Simulation summary

PBEsol gives Nb5Cu (space group P4/mmm) a near-Fermi-level density of states (DOS, window half-width ≈ 0.2 eV) of 0.974 states/eV per atom, a Voigt–Reuss–Hill shear modulus of 41.88 GPa, a Young's modulus (Voigt–Reuss–Hill average) of 116.7 GPa, an elastic constant C<sub>11</sub> of 244.4 GPa, an elastic constant C<sub>12</sub> of 167.0 GPa and an elastic constant C<sub>13</sub> of 136.2 GPa.
HSE06 predicts that Cu at the Cd position in CdPb<sub>3</sub>SSe<sub>3</sub> (space group No. 1) (substituted fraction x = 1/4) has a theoretical width of the largest electronic gap close to E<sub>F</sub> of 1.179 eV and a theoretical energy separation between the highest filled and lowest empty states of 0.000 eV.
PBEsol predicts that Se at the Ga position in zinc-blende gallium phosphide (dopant: Se, 3.7%) (remark: doubtful) has a total magnetic moment per cell of 0.223 μ_B and a maximum local spin moment of 0.032 μ_B.
HSE06 gives a neutral Rh-on-Al antisite (8-fold site) in Al<sub>4</sub>CoRh<sub>3</sub> (space group No. 123) (32-atom supercell) a near-Fermi-level density of states (DOS, window half-width ≈ 0.4 eV) of 0.214 states/eV per atom, a DOS spin polarization near E<sub>F</sub> of 29.57 %, a total magnetic moment per cell of 5.031 μ_B and a maximum local spin moment of 1.213 μ_B.
r²SCAN+SOC predicts that a neutral Sc vacancy in Sc3Hf5N8 (space group R-3m) (32-atom cell, from the pure elements) (remark: doubtful: it includes the strain energy of another functional's geometry) has a formation energy of 3.24 eV.
r²SCAN gives S at the Se position in stannite copper cadmium germanium selenide (space group No. 121) (substituted fraction x = 1/16) a theoretical energy separation between the highest filled and lowest empty states of 0.191 eV.
HSE12 predicts that Cd substituting for Mg (site 1 of 4) in Mg9In2Al (space group P4/mmm) (1 in 36) has a near-Fermi-level density of states (DOS, window half-width ≈ 0.4 eV) of 0.327 states/eV per atom.
HSE06 predicts that BeCuSeTe (space group Cc) has a near-Fermi-level density of states (DOS, window half-width ≈ 0.4 eV) of 0.435 states/eV per atom.